Relaxed structures from a DFT study of an As vacancy near the interface of pseudomorphic Al0.25Ga0.75As on GaAs(001)

They can include metastable forms and reference structures, such as a clean host or a free molecule. Learned potentials proposed many of the starting structures, and made any amorphous part.

A periodic cell (Al12As95Ga84, charge -3), relaxed in r2SCAN:
191
Lattice="11.3359 0 0 0 11.3359 0 0 0 34.0223" pbc="T T T"
As 1.39 1.441 0.678
As 7.064 1.435 0.681
As 4.233 4.276 0.679
As 9.904 4.271 0.682
As 1.397 7.104 0.68
As 7.062 7.104 0.681
As 4.231 9.943 0.682
As 9.899 9.942 0.68
Ga 2.813 0.021 2.092
Ga 8.484 0.018 2.096
Ga 5.651 2.853 2.093
Ga 11.319 2.852 2.099
Ga 2.818 5.687 2.096
Ga 8.485 5.685 2.093
Ga 5.649 8.521 2.096
Ga 11.318 8.52 2.093
As 4.242 1.427 3.523
As 9.91 1.425 3.527
As 1.409 4.261 3.526
As 7.077 4.261 3.525
As 4.243 7.095 3.527
As 9.911 7.094 3.524
As 1.407 9.93 3.524
As 7.076 9.928 3.526
Ga 5.661 0.008 4.942
Ga 11.33 0.006 4.944
Ga 2.829 2.841 4.943
Ga 8.496 2.841 4.943
Ga 5.663 5.675 4.943
Ga 11.331 5.675 4.944
Ga 2.827 8.509 4.942
Ga 8.496 8.508 4.943
As 1.42 1.415 6.367
As 7.088 1.415 6.367
As 4.255 4.249 6.368
As 9.923 4.248 6.368
As 1.42 7.083 6.367
As 7.088 7.083 6.368
As 4.254 9.917 6.367
As 9.922 9.916 6.368
Ga 0.007 2.829 7.793
Ga 5.675 2.829 7.791
Ga 2.84 5.662 7.792
Ga 8.508 5.663 7.791
Ga 0.006 8.496 7.791
Ga 5.674 8.497 7.792
Ga 2.841 11.331 7.791
Ga 8.508 11.331 7.792
As 4.268 1.403 9.208
As 9.935 1.402 9.212
As 1.433 4.236 9.212
As 7.1 4.237 9.21
As 4.266 7.071 9.211
As 9.934 7.071 9.21
As 1.433 9.904 9.208
As 7.1 9.905 9.211
Ga 2.854 2.814 10.64
Ga 8.52 2.818 10.64
Ga 0.017 5.651 10.64
Ga 5.687 5.651 10.64
Ga 2.851 8.485 10.64
Ga 8.52 8.485 10.64
Ga 0.021 11.317 10.64
Ga 5.686 11.32 10.64
As 1.451 1.385 12.053
As 7.111 1.393 12.053
As 4.279 4.224 12.053
As 9.946 4.225 12.054
As 1.442 7.06 12.053
As 7.113 7.059 12.053
As 4.277 9.894 12.052
As 9.947 9.892 12.053
Ga 0.035 2.8 13.481
Ga 5.698 2.806 13.493
Ga 2.862 5.637 13.486
Ga 8.532 5.64 13.492
Ga 0.029 8.473 13.493
Ga 5.697 8.475 13.486
Ga 2.869 11.303 13.499
Ga 8.535 11.31 13.487
As 4.295 1.381 14.905
As 9.965 1.38 14.891
As 1.456 4.206 14.891
As 7.126 4.213 14.902
As 4.286 7.048 14.889
As 9.959 7.046 14.903
As 1.455 9.877 14.904
As 7.124 9.884 14.89
Ga 2.871 2.79 16.344
Ga 8.557 2.793 16.339
Ga 0.043 5.614 16.338
Ga 5.7 5.629 16.332
Ga 2.87 8.445 16.346
Ga 8.542 8.471 16.334
Ga 0.046 11.302 16.342
Ga 5.729 11.302 16.346
As 4.301 4.204 17.739
As 1.47 6.997 17.75
As 7.127 7.042 17.729
As 4.29 9.883 17.723
As 9.97 9.874 17.738
As 1.453 1.382 17.751
As 7.176 1.364 17.752
As 9.976 4.197 17.758
Ga 0.051 2.785 19.243
Ga 5.731 2.777 19.159
Ga 2.863 5.557 19.23
Ga 8.547 5.624 19.174
Ga 0.056 8.442 19.16
Ga 5.705 8.466 19.156
Ga 2.881 11.292 19.186
Ga 8.62 11.308 19.234
As 4.304 1.401 20.545
As 1.437 9.866 20.544
As 7.15 4.194 20.58
As 4.293 7.04 20.556
As 9.968 7.03 20.58
As 7.138 9.874 20.555
As 10.073 1.323 20.698
As 1.514 4.105 20.693
Ga 8.59 2.783 22.026
Al 0.05 5.59 22.009
Al 5.711 5.637 21.98
Ga 2.898 8.512 21.972
Ga 8.531 8.464 22.001
Al 5.668 11.275 21.956
Ga 0.32 -0.001 22.254
Ga 2.836 2.531 22.263
As 7.058 1.414 23.377
As 4.267 4.274 23.364
As 1.413 7.108 23.376
As 7.079 7.078 23.393
As 9.915 9.918 23.356
As 4.094 10.088 23.387
As 10.045 4.138 23.468
Al 2.001 0.836 24.036
Ga 5.57 8.604 24.708
Ga 8.503 0.013 24.778
Ga 0.269 2.574 24.837
Ga 5.611 2.839 24.815
Ga 8.539 5.629 24.781
Ga 2.828 5.679 24.779
Ga 11.33 8.563 24.813
As 4.016 1.396 25.999
As 1.428 10.149 26.006
As 9.859 1.46 26.239
As 1.385 4.318 26.239
As 7.052 4.28 26.205
As 9.89 7.117 26.203
As 4.211 7.159 26.18
As 7.019 9.965 26.177
Al 5.518 0.092 27.47
Ga 2.744 8.656 27.474
Al 11.296 -0.001 27.553
Ga 2.845 2.874 27.551
Ga 8.441 2.858 27.618
Al 5.626 5.727 27.578
Al 11.309 5.725 27.616
Ga 8.446 8.546 27.58
As 6.978 1.435 28.992
As 1.379 1.452 28.99
As 4.226 4.3 29.022
As 9.888 4.285 29.031
As 7.047 7.12 29.025
As 1.39 7.183 28.994
As 4.203 9.979 28.983
As 9.877 9.953 29.022
Ga 2.79 0.047 30.401
Ga 8.435 0.036 30.394
Ga 5.625 2.873 30.427
Ga 11.314 2.856 30.413
Ga 2.796 5.732 30.393
Ga 8.472 5.7 30.43
Ga 11.297 8.545 30.427
Ga 5.617 8.555 30.398
As 9.877 1.441 31.846
As 1.391 4.292 31.847
As 4.212 1.449 31.865
As 7.056 4.279 31.868
As 4.221 7.125 31.855
As 9.892 7.115 31.87
As 7.044 9.95 31.858
As 1.387 9.96 31.864
Al 5.635 0.032 33.266
Al 11.3 0.033 33.262
Ga 2.802 2.871 33.264
Ga 8.479 2.859 33.267
Al 5.638 5.701 33.262
Al 11.312 5.692 33.267
Ga 2.804 8.536 33.265
Ga 8.469 8.532 33.265

A periodic cell (Al12As95Ga84, charge -2, net moment 1 μB), relaxed in r2SCAN:
191
Lattice="11.3359 0 0 0 11.3359 0 0 0 34.0223" pbc="T T T"
As 1.393 1.436 0.671
As 7.066 1.432 0.68
As 4.237 4.274 0.679
As 9.906 4.269 0.679
As 1.399 7.1 0.68
As 7.064 7.101 0.677
As 4.235 9.94 0.678
As 9.902 9.938 0.679
Ga 2.815 0.019 2.093
Ga 8.486 0.015 2.099
Ga 11.322 2.849 2.098
Ga 5.654 2.851 2.097
Ga 2.82 5.685 2.099
Ga 8.487 5.683 2.095
Ga 5.652 8.518 2.097
Ga 11.32 8.517 2.097
As 4.242 1.426 3.523
As 9.912 1.425 3.526
As 1.409 4.26 3.525
As 7.077 4.261 3.525
As 4.244 7.094 3.526
As 9.911 7.093 3.525
As 1.408 9.93 3.523
As 7.076 9.928 3.525
Ga 5.661 0.008 4.945
Ga 11.33 0.007 4.946
Ga 2.828 2.841 4.946
Ga 8.497 2.841 4.946
Ga 5.663 5.675 4.946
Ga 11.33 5.674 4.946
Ga 2.828 8.51 4.945
Ga 8.496 8.509 4.946
As 1.418 1.417 6.369
As 7.087 1.417 6.369
As 4.252 4.251 6.369
As 9.921 4.251 6.37
As 1.419 7.085 6.369
As 7.086 7.085 6.37
As 4.252 9.919 6.369
As 9.92 9.919 6.369
Ga 0.004 2.832 7.796
Ga 5.672 2.832 7.793
Ga 2.838 5.666 7.795
Ga 8.506 5.666 7.794
Ga 0.003 8.5 7.793
Ga 5.672 8.5 7.795
Ga 2.838 11.334 7.794
Ga 8.506 11.334 7.795
As 4.263 1.408 9.212
As 9.931 1.407 9.216
As 1.429 4.241 9.216
As 7.096 4.243 9.213
As 4.262 7.076 9.215
As 9.929 7.076 9.213
As 1.428 9.909 9.213
As 7.096 9.91 9.215
Ga 2.849 2.82 10.644
Ga 8.515 2.824 10.643
Ga 0.012 5.657 10.642
Ga 5.682 5.657 10.644
Ga 2.846 8.491 10.643
Ga 8.515 8.49 10.644
Ga 0.017 11.324 10.645
Ga 5.681 11.326 10.642
As 1.444 1.394 12.062
As 7.104 1.401 12.058
As 4.273 4.232 12.059
As 9.938 4.234 12.059
As 1.435 7.068 12.058
As 7.106 7.067 12.061
As 4.27 9.903 12.057
As 9.94 9.9 12.059
Ga 0.025 2.812 13.486
Ga 5.692 2.814 13.495
Ga 2.853 5.646 13.488
Ga 8.525 5.648 13.496
Ga 0.022 8.481 13.495
Ga 5.688 8.485 13.489
Ga 2.863 11.311 13.504
Ga 8.526 11.319 13.488
As 4.288 1.392 14.914
As 9.952 1.392 14.898
As 1.445 4.221 14.899
As 7.118 4.222 14.91
As 4.274 7.061 14.897
As 9.95 7.056 14.911
As 1.446 9.885 14.912
As 7.113 9.897 14.898
Ga 2.858 2.802 16.342
Ga 8.546 2.804 16.346
Ga 0.033 5.629 16.346
Ga 5.689 5.641 16.329
Ga 8.531 8.484 16.333
Ga 0.036 11.316 16.339
Ga 2.858 8.454 16.353
Ga 5.72 11.315 16.353
As 4.283 4.22 17.741
As 7.115 7.054 17.73
As 4.274 9.899 17.732
As 9.957 9.893 17.741
As 1.441 1.394 17.755
As 7.162 1.379 17.772
As 9.972 4.202 17.769
As 1.455 7.014 17.772
Ga 5.693 8.479 19.146
Ga 5.704 2.797 19.161
Ga 2.848 5.562 19.238
Ga 8.538 5.635 19.16
Ga 0.037 8.473 19.166
Ga 2.865 11.31 19.189
Ga 8.615 11.322 19.241
Ga 0.048 2.791 19.252
As 4.27 1.426 20.565
As 7.133 4.213 20.571
As 9.952 7.047 20.572
As 4.279 7.057 20.554
As 1.413 9.906 20.57
As 7.121 9.887 20.553
As 10.077 1.33 20.723
As 1.51 4.099 20.72
Ga 2.863 8.51 21.95
Al 5.666 11.309 21.936
Ga 8.56 2.786 21.997
Al 0.046 5.616 21.983
Al 5.702 5.655 21.968
Ga 8.513 8.471 21.985
Ga 0.292 0.005 22.337
Ga 2.834 2.547 22.343
As 7.053 1.421 23.375
As 9.984 4.195 23.416
As 4.282 4.292 23.374
As 1.406 7.11 23.375
As 7.051 7.107 23.388
As 9.892 9.901 23.367
As 4.101 10.079 23.353
Al 2.258 0.578 24.069
Ga 5.562 8.608 24.741
Ga 8.484 -0.001 24.765
Ga 0.148 2.686 24.775
Ga 5.622 2.849 24.813
Ga 2.838 5.693 24.767
Ga 8.504 5.663 24.787
Ga 11.321 8.551 24.81
As 4.04 1.395 26.006
As 1.431 10.125 26.01
As 9.882 1.432 26.203
As 1.409 4.287 26.2
As 7.061 4.276 26.207
As 9.892 7.11 26.205
As 4.21 7.153 26.19
As 7.024 9.961 26.188
Al 5.529 0.076 27.487
Ga 2.759 8.647 27.495
Ga 2.842 2.851 27.559
Ga 8.47 2.86 27.607
Al 5.633 5.718 27.585
Al 11.311 5.696 27.597
Ga 8.454 8.537 27.591
Al 11.317 11.334 27.555
As 1.384 1.444 28.997
As 7 1.433 28.976
As 4.226 4.288 29.011
As 9.902 4.276 29.028
As 7.051 7.113 29.026
As 1.392 7.162 28.975
As 4.209 9.974 28.992
As 9.888 9.951 29.012
Ga 2.796 0.039 30.415
Ga 8.445 0.031 30.395
Ga 11.32 2.849 30.425
Ga 5.637 2.867 30.42
Ga 2.801 5.723 30.394
Ga 8.478 5.693 30.431
Ga 5.625 8.547 30.408
Ga 11.303 8.532 30.42
As 9.88 1.436 31.845
As 1.397 4.288 31.846
As 4.222 1.446 31.858
As 7.061 4.272 31.862
As 4.223 7.117 31.851
As 9.897 7.11 31.863
As 1.389 9.947 31.857
As 7.052 9.947 31.854
Al 5.641 0.027 33.267
Al 11.304 0.024 33.262
Ga 2.811 2.867 33.267
Ga 8.481 2.854 33.272
Al 5.642 5.695 33.263
Al 11.316 5.689 33.268
Ga 2.808 8.529 33.269
Ga 8.475 8.528 33.268

A periodic cell (Al12As95Ga84, charge +3), relaxed in HSE06:
191
Lattice="11.3359 0 0 0 11.3359 0 0 0 34.0223" pbc="T T T"
As 1.412 1.413 0.716
As 7.08 1.413 0.715
As 4.256 4.256 0.713
As 9.922 4.256 0.714
As 1.412 7.08 0.715
As 7.08 7.081 0.714
As 4.256 9.923 0.714
As 9.922 9.923 0.712
Ga 2.834 0 2.139
Ga 8.502 0 2.138
Ga -0.001 2.835 2.139
Ga 5.667 2.834 2.138
Ga 2.834 5.668 2.138
Ga 8.502 5.669 2.138
Ga -0.001 8.503 2.138
Ga 5.668 8.502 2.138
As 4.251 1.417 3.542
As 9.919 1.417 3.542
As 1.416 4.252 3.542
As 7.084 4.252 3.542
As 4.251 7.085 3.542
As 9.919 7.085 3.542
As 1.416 9.919 3.542
As 7.085 9.92 3.542
Ga 0 0 4.957
Ga 5.668 0 4.957
Ga 2.833 2.834 4.957
Ga 8.501 2.834 4.956
Ga 0 5.669 4.957
Ga 5.667 5.668 4.957
Ga 2.833 8.502 4.956
Ga 8.502 8.502 4.956
As 1.416 1.417 6.366
As 7.084 1.417 6.367
As 4.25 4.251 6.367
As 9.918 4.251 6.366
As 1.417 7.085 6.367
As 7.084 7.085 6.366
As 4.25 9.919 6.366
As 9.918 9.919 6.367
Ga 2.833 0.001 7.775
Ga 8.501 0 7.775
Ga 0 2.834 7.775
Ga 5.668 2.835 7.775
Ga 2.834 5.669 7.775
Ga 8.502 5.668 7.775
Ga -0.001 8.502 7.775
Ga 5.668 8.502 7.775
As 4.25 1.417 9.191
As 9.919 1.417 9.191
As 1.417 4.251 9.191
As 7.085 4.251 9.191
As 4.251 7.085 9.191
As 9.918 7.085 9.191
As 1.416 9.919 9.191
As 7.084 9.919 9.191
Ga 5.667 0 10.594
Ga 11.334 -0.001 10.594
Ga 2.835 2.836 10.594
Ga 8.502 2.835 10.594
Ga -0.001 5.668 10.594
Ga 5.668 5.669 10.594
Ga 2.834 8.503 10.594
Ga 8.501 8.502 10.594
As 1.416 1.417 12.015
As 7.084 1.417 12.015
As 4.251 4.252 12.018
As 9.918 4.252 12.017
As 1.416 7.085 12.015
As 7.084 7.085 12.017
As 4.251 9.919 12.017
As 9.918 9.919 12.018
Ga 2.833 0.001 13.412
Ga 0 2.833 13.412
Ga 5.672 2.836 13.413
Ga 2.835 5.673 13.413
Ga 8.501 5.669 13.415
Ga 5.668 8.502 13.415
Ga 11.334 8.498 13.413
Ga 8.497 11.335 13.413
As 4.253 1.418 14.838
As 9.915 1.418 14.838
As 1.417 4.254 14.838
As 7.085 4.253 14.846
As 4.252 7.086 14.846
As 9.916 7.087 14.846
As 1.417 9.916 14.838
As 7.086 9.917 14.846
Ga 2.845 2.846 16.225
Ga 8.508 2.839 16.235
Ga 5.674 5.675 16.241
Ga 11.331 5.663 16.232
Ga 2.838 8.509 16.235
Ga 8.496 8.497 16.246
Ga 5.662 11.332 16.232
Ga 11.322 11.323 16.223
As 1.414 1.415 17.635
As 7.084 1.416 17.66
As 4.254 4.255 17.674
As 9.916 4.258 17.678
As 1.415 7.085 17.66
As 7.083 7.084 17.686
As 4.257 9.917 17.678
As 9.917 9.918 17.679
Ga 2.818 0.014 19.024
Ga 0.013 2.819 19.024
Ga 5.698 2.853 19.054
Ga 2.852 5.699 19.054
Ga 8.501 5.67 19.083
Ga 5.669 8.502 19.083
Ga 11.322 8.476 19.06
Ga 8.475 11.323 19.06
As 4.271 1.377 20.488
As 9.898 1.463 20.497
As 1.376 4.272 20.488
As 7.086 4.256 20.528
As 4.255 7.087 20.528
As 9.918 7.081 20.528
As 1.462 9.899 20.497
As 7.08 9.919 20.529
Ga 3.141 3.142 21.631
Al 11.015 11.017 21.619
Al 5.691 0.007 21.945
Al 0.006 5.692 21.945
Al 5.686 5.687 21.932
Ga 8.484 8.485 21.932
Ga 8.463 2.825 21.951
Ga 2.824 8.464 21.951
As 9.895 4.274 23.338
As 4.273 9.896 23.339
As 7.077 1.41 23.373
As 4.278 4.279 23.412
As 1.41 7.078 23.373
As 7.083 7.084 23.373
As 9.9 9.901 23.416
Ga 8.46 0.002 24.802
Ga 5.706 2.828 24.802
Ga 2.827 5.706 24.802
Ga 8.48 5.691 24.823
Ga 0.001 8.461 24.802
Ga 5.69 8.481 24.823
Ga 11.027 3.137 25.122
Ga 3.136 11.028 25.122
As 7.084 4.252 26.232
As 4.251 7.085 26.232
As 9.915 7.086 26.235
As 7.085 9.916 26.235
As 9.885 1.372 26.258
As 4.272 1.464 26.259
As 1.464 4.273 26.259
As 1.371 9.886 26.258
Al 0.01 0.011 27.705
Ga 2.821 2.821 27.74
Ga 8.474 2.849 27.708
Al 5.667 5.668 27.66
Al 11.328 5.691 27.682
Ga 2.848 8.475 27.708
Ga 8.501 8.501 27.681
Al 5.69 11.329 27.682
As 1.407 1.408 29.107
As 7.078 1.411 29.092
As 4.261 4.262 29.076
As 9.925 4.259 29.072
As 1.41 7.079 29.092
As 7.078 7.079 29.065
As 4.258 9.926 29.072
As 9.921 9.922 29.072
Ga 5.664 2.839 30.522
Ga 11.325 2.844 30.527
Ga 2.838 5.665 30.522
Ga 8.497 5.673 30.508
Ga 5.672 8.498 30.508
Ga 11.331 8.508 30.52
Ga 2.843 11.326 30.527
Ga 8.507 11.331 30.52
As 4.251 1.417 31.916
As 9.915 1.419 31.916
As 1.417 4.252 31.916
As 7.087 4.253 31.91
As 4.253 7.088 31.91
As 9.915 7.086 31.909
As 1.418 9.916 31.916
As 7.085 9.916 31.909
Al 0 0.001 33.333
Ga 2.833 2.833 33.349
Ga 8.498 2.836 33.348
Al 5.669 5.67 33.33
Al 11.333 5.671 33.332
Ga 2.835 8.499 33.348
Ga 8.501 8.501 33.345
Al 5.67 11.334 33.332

A periodic cell (Al12As95Ga84, charge +2, net moment 1 μB), relaxed in HSE06:
191
Lattice="11.3359 0 0 0 11.3359 0 0 0 34.0223" pbc="T T T"
As 1.408 1.409 0.702
As 7.077 1.41 0.704
As 4.252 4.253 0.702
As 9.919 4.252 0.703
As 1.409 7.078 0.704
As 7.077 7.078 0.702
As 4.251 9.92 0.703
As 9.919 9.92 0.702
Ga 5.665 2.832 2.127
Ga 11.333 2.832 2.126
Ga 2.831 5.666 2.127
Ga 8.499 5.666 2.126
Ga 5.665 8.5 2.126
Ga 11.333 8.5 2.127
Ga 2.831 11.334 2.126
Ga 8.499 11.334 2.127
As 4.248 1.415 3.536
As 9.916 1.415 3.536
As 1.414 4.249 3.536
As 7.082 4.249 3.536
As 4.249 7.083 3.536
As 9.916 7.083 3.536
As 1.414 9.917 3.536
As 7.082 9.917 3.536
Ga 5.666 -0.001 4.953
Ga 11.334 -0.001 4.953
Ga 2.832 2.833 4.953
Ga 8.5 2.833 4.953
Ga 5.666 5.667 4.953
Ga 11.334 5.667 4.953
Ga 2.832 8.501 4.953
Ga 8.5 8.501 4.953
As 1.415 1.416 6.366
As 7.083 1.416 6.367
As 4.249 4.25 6.367
As 9.917 4.25 6.367
As 1.415 7.084 6.367
As 7.083 7.084 6.367
As 4.249 9.918 6.367
As 9.917 9.918 6.367
Ga 2.833 0 7.779
Ga 8.501 0 7.78
Ga -0.001 2.834 7.779
Ga 5.667 2.834 7.779
Ga 2.833 5.668 7.779
Ga 8.501 5.668 7.779
Ga -0.001 8.502 7.78
Ga 5.667 8.502 7.779
As 4.25 1.417 9.197
As 9.919 1.417 9.198
As 1.417 4.251 9.197
As 7.084 4.252 9.197
As 4.251 7.085 9.197
As 9.918 7.085 9.197
As 1.416 9.92 9.198
As 7.085 9.919 9.197
Ga 0 0.001 10.607
Ga 5.668 0.001 10.605
Ga 2.835 2.836 10.606
Ga 8.503 2.835 10.606
Ga 0 5.669 10.605
Ga 5.669 5.67 10.607
Ga 2.835 8.504 10.606
Ga 8.502 8.503 10.606
As 1.418 1.419 12.03
As 7.085 1.418 12.026
As 4.252 4.253 12.028
As 9.919 4.253 12.028
As 1.417 7.086 12.026
As 7.086 7.087 12.03
As 4.252 9.92 12.028
As 9.919 9.92 12.029
Ga 2.837 0.002 13.433
Ga 8.501 0.002 13.432
Ga 0.001 2.838 13.433
Ga 5.671 2.837 13.432
Ga 2.836 5.672 13.432
Ga 8.504 5.671 13.435
Ga 0.001 8.502 13.432
Ga 5.67 8.505 13.435
As 4.257 1.419 14.859
As 9.917 1.42 14.856
As 1.418 4.258 14.859
As 7.087 4.253 14.86
As 4.252 7.088 14.86
As 9.92 7.089 14.862
As 1.419 9.918 14.856
As 7.088 9.921 14.862
Ga 5.673 0.003 16.265
Ga 2.841 2.842 16.252
Ga 8.506 2.84 16.262
Ga 0.002 5.674 16.265
Ga 5.674 5.675 16.26
Ga 2.839 8.507 16.262
Ga 8.502 8.503 16.267
Ga 11.331 11.331 16.251
As 1.417 1.417 17.668
As 7.098 1.416 17.697
As 4.254 4.255 17.687
As 9.92 4.258 17.693
As 1.415 7.098 17.697
As 7.086 7.087 17.696
As 4.257 9.921 17.693
As 9.923 9.924 17.695
Ga 2.817 0 19.065
Ga -0.001 2.818 19.066
Ga 5.691 2.854 19.08
Ga 2.853 5.691 19.08
Ga 8.504 5.674 19.1
Ga 5.673 8.505 19.1
Ga 11.326 8.508 19.107
Ga 8.507 11.327 19.107
As 4.267 1.381 20.505
As 9.933 1.44 20.544
As 1.38 4.268 20.505
As 7.087 4.257 20.535
As 4.257 7.088 20.535
As 9.921 7.087 20.538
As 1.439 9.934 20.544
As 7.086 9.922 20.538
Ga 3.064 3.065 21.713
Ga 8.482 2.828 21.946
Al 5.686 5.687 21.94
Ga 2.827 8.483 21.946
Ga 8.506 8.506 21.941
Al 11.264 11.265 21.891
Al 5.689 0.005 21.954
Al 0.004 5.69 21.954
As 9.909 4.259 23.342
As 4.258 9.91 23.342
As 7.086 1.412 23.373
As 4.274 4.275 23.406
As 1.411 7.087 23.373
As 7.091 7.092 23.372
As 9.923 9.924 23.398
Ga 5.693 2.822 24.798
Ga 2.821 5.694 24.798
Ga 8.49 5.675 24.813
Ga 5.674 8.491 24.813
Ga 11.323 8.478 24.798
Ga 8.477 11.324 24.798
Ga 11.163 2.968 24.952
Ga 2.967 11.164 24.952
As 4.241 1.445 26.218
As 9.894 1.376 26.238
As 1.445 4.242 26.218
As 7.081 4.248 26.22
As 4.247 7.082 26.22
As 9.911 7.079 26.224
As 1.375 9.895 26.238
As 7.079 9.912 26.224
Al 5.664 5.665 27.643
Al 11.324 5.663 27.642
Al 5.662 11.325 27.642
Al 0 0.001 27.675
Ga 2.823 2.824 27.692
Ga 8.483 2.843 27.674
Ga 2.842 8.484 27.674
Ga 8.495 8.496 27.661
As 1.406 1.407 29.077
As 7.068 1.405 29.056
As 4.254 4.255 29.058
As 9.921 4.252 29.057
As 1.404 7.068 29.056
As 7.074 7.075 29.055
As 4.251 9.922 29.057
As 9.915 9.916 29.059
Ga 5.662 2.831 30.492
Ga 11.326 2.834 30.5
Ga 2.83 5.663 30.492
Ga 8.495 5.667 30.488
Ga 5.666 8.496 30.488
Ga 11.329 8.495 30.49
Ga 2.833 11.327 30.5
Ga 8.495 11.33 30.49
As 4.247 1.414 31.899
As 9.909 1.413 31.896
As 1.413 4.248 31.899
As 7.082 4.247 31.894
As 4.246 7.083 31.894
As 9.913 7.08 31.895
As 1.412 9.91 31.896
As 7.08 9.914 31.895
Ga 2.83 2.831 33.328
Ga 8.496 2.832 33.328
Al 5.664 5.665 33.312
Al 11.331 5.666 33.315
Ga 2.831 8.497 33.328
Ga 8.498 8.499 33.326
Al 5.665 11.332 33.315
Al 11.331 11.331 33.312

A periodic cell (Al12As95Ga84, charge +1), relaxed in HSE06:
191
Lattice="11.3359 0 0 0 11.3359 0 0 0 34.0223" pbc="T T T"
As 1.409 1.39 0.68
As 7.076 1.397 0.689
As 4.251 4.238 0.686
As 9.915 4.237 0.686
As 1.407 7.064 0.689
As 7.076 7.063 0.683
As 4.248 9.905 0.685
As 9.918 9.905 0.688
Ga 5.665 2.822 2.113
Ga 11.333 2.817 2.106
Ga 2.832 5.655 2.111
Ga 8.498 5.655 2.111
Ga 5.665 8.489 2.109
Ga 11.333 8.489 2.113
Ga 2.831 11.323 2.111
Ga 8.499 11.323 2.111
As 4.245 1.408 3.528
As 9.915 1.408 3.527
As 1.411 4.241 3.525
As 7.08 4.244 3.529
As 4.246 7.077 3.528
As 9.913 7.076 3.528
As 1.412 9.911 3.529
As 7.079 9.91 3.527
Ga 2.83 2.83 4.947
Ga 8.5 2.83 4.947
Ga 5.665 5.665 4.948
Ga 11.333 5.663 4.946
Ga 2.832 8.498 4.948
Ga 8.499 8.498 4.948
Ga 5.665 11.332 4.947
Ga 11.333 11.332 4.948
As 1.411 1.418 6.367
As 7.08 1.418 6.367
As 4.245 4.252 6.366
As 9.914 4.252 6.367
As 1.411 7.086 6.367
As 7.079 7.086 6.367
As 4.245 9.92 6.367
As 9.914 9.92 6.367
Ga 2.83 0.006 7.785
Ga 8.5 0.006 7.785
Ga 5.665 2.84 7.784
Ga 11.333 2.839 7.784
Ga 2.832 5.673 7.785
Ga 8.499 5.674 7.784
Ga 5.665 8.507 7.784
Ga 11.333 8.508 7.785
As 4.245 1.427 9.206
As 9.914 1.427 9.207
As 1.412 4.26 9.205
As 7.079 4.262 9.207
As 4.246 7.095 9.206
As 9.913 7.096 9.206
As 1.411 9.931 9.209
As 7.08 9.929 9.205
Ga 5.665 0.014 10.619
Ga 11.333 0.017 10.627
Ga 2.831 2.849 10.622
Ga 8.499 2.849 10.621
Ga 5.665 5.684 10.624
Ga 11.333 5.682 10.619
Ga 2.832 8.517 10.621
Ga 8.499 8.517 10.622
As 7.079 1.435 12.042
As 4.245 4.27 12.046
As 9.914 4.272 12.044
As 1.411 7.103 12.042
As 7.08 7.106 12.049
As 4.247 9.938 12.044
As 9.912 9.938 12.047
As 1.412 1.441 12.052
Ga 2.833 0.023 13.459
Ga 8.494 0.023 13.459
Ga 5.665 2.856 13.455
Ga 11.332 2.867 13.464
Ga 2.829 5.693 13.458
Ga 8.502 5.693 13.46
Ga 5.666 8.529 13.463
Ga 11.333 8.523 13.456
As 4.25 1.443 14.884
As 9.912 1.444 14.88
As 1.406 4.295 14.894
As 7.081 4.275 14.879
As 4.242 7.114 14.883
As 9.915 7.116 14.888
As 1.413 9.942 14.879
As 7.079 9.949 14.893
Ga 5.664 0.033 16.309
Ga 11.328 0.023 16.285
Ga 2.826 2.864 16.283
Ga 8.502 2.867 16.292
Ga -0.001 5.724 16.32
Ga 5.669 5.701 16.284
Ga 2.83 8.535 16.298
Ga 8.503 8.536 16.303
As 1.411 1.44 17.703
As 7.101 1.442 17.73
As 4.24 4.287 17.702
As 9.917 4.285 17.721
As 7.078 7.117 17.713
As 4.236 9.954 17.732
As 9.922 9.958 17.731
As 1.397 7.172 17.76
Ga 2.782 0.009 19.137
Ga 11.311 2.827 19.109
Ga 5.681 2.886 19.098
Ga 2.843 5.731 19.102
Ga 8.502 5.712 19.124
Ga 5.664 8.534 19.126
Ga 8.523 0.027 19.161
Ga 0.001 8.618 19.218
As 4.269 1.404 20.523
As 1.374 4.298 20.511
As 7.065 4.301 20.536
As 9.94 1.45 20.601
As 4.232 7.135 20.557
As 9.925 7.119 20.558
As 7.083 9.944 20.556
As 1.367 10.101 20.713
Ga 3.077 3.112 21.707
Ga 8.485 2.889 21.936
Al 5.697 0.032 21.98
Al 5.678 5.729 21.951
Al 11.305 5.682 21.98
Ga 2.779 8.532 21.959
Ga 8.528 8.55 21.964
Al 0.04 0.306 22.264
As 4.27 9.903 23.348
As 7.125 1.413 23.375
As 9.958 4.193 23.371
As 4.29 4.291 23.409
As 1.411 7.074 23.376
As 7.129 7.087 23.373
As 9.948 9.97 23.392
Ga 0.092 2.419 24.399
Ga 5.71 2.807 24.774
Ga 2.771 5.625 24.821
Ga 8.533 5.622 24.792
Ga 5.678 8.449 24.813
Ga 11.309 8.477 24.772
Ga 8.493 11.297 24.839
Ga 3.028 11.101 25.025
As 1.339 4.041 26.025
As 4.267 1.438 26.225
As 9.955 1.398 26.156
As 7.089 4.234 26.206
As 4.231 7.04 26.203
As 9.924 7.053 26.206
As 1.373 9.864 26.244
As 7.068 9.877 26.226
Al 0.01 5.543 27.519
Al 11.309 0 27.633
Ga 2.777 2.833 27.612
Ga 8.532 2.81 27.599
Al 5.661 5.638 27.624
Ga 8.502 8.462 27.642
Al 5.673 11.299 27.643
Ga 2.841 8.441 27.663
As 1.41 1.385 29.041
As 7.099 1.392 29.019
As 4.237 4.221 29.019
As 9.931 4.225 29.022
As 1.389 6.987 28.989
As 7.074 7.048 29.04
As 4.246 9.894 29.047
As 9.92 9.891 29.036
Ga 5.665 2.804 30.443
Ga 11.333 8.444 30.434
Ga 11.332 2.808 30.463
Ga 2.829 5.635 30.455
Ga 8.505 5.636 30.453
Ga 5.668 8.473 30.469
Ga 2.825 11.309 30.471
Ga 8.501 11.307 30.462
As 4.251 1.394 31.872
As 9.914 1.393 31.876
As 1.413 4.226 31.878
As 7.079 4.223 31.864
As 4.241 7.058 31.872
As 9.915 7.055 31.872
As 1.406 9.874 31.86
As 7.081 9.897 31.878
Ga 2.834 2.813 33.301
Ga 8.495 2.813 33.3
Al 5.666 5.644 33.285
Al 11.334 5.646 33.293
Ga 2.829 8.479 33.3
Ga 8.502 8.48 33.3
Al 5.665 11.317 33.294
Al 11.333 11.305 33.282
